First-principles data

According to DFT-HSE06, Sr2TiSnO6 in C2/m has a computed E_g^dir of 4.695 eV.
At the rVV10 level, As4Se4I3Br in Cm, No. 8 shows a V/N of 30.2 Å³/atom.
At the DFT-HSE06 level, Ta2La5O12 in C2/m, No. 12 shows a formation enthalpy of -3.40 eV atom⁻¹.
At the BEEF-vdW level, GaIn5AsPSb4 in Cm, No. 8 shows a V/N of 33.1 Å³/atom.
At the DFT-PBEsol level, yttrium oxytelluride in I4/mmm, No. 139 (remark: without LO-TO splitting) shows a highest phonon wavenumber at q = 0 (without LO–TO splitting) of 518 cm-1.
According to PBEsol+D3(BJ), In4AsBi3 in Pmm2, No. 25 (remark: doubtful: it includes the strain energy of another functional's geometry) has a formation enthalpy of 0.11 eV atom⁻¹.
According to DFT-PBEsol, AlNiGe in P4/nmm, No. 129 has a lowest ω_opt(Γ) (< 0 if imaginary) of 121.8 cm-1, a basal-plane ρ_e-ph at room temperature of 13.03 μΩ cm, a ρ_ph(300 K) along c of 19.93 μΩ cm, an electron-phonon coupling strength λ of 0.327 and an electron mean free path at room temperature of 8.874 nm.
According to DD-PBE0, BaFCl in P4/nmm, No. 129 (in the unit cell of EuFCl) has a computed band-gap energy of 7.32 eV.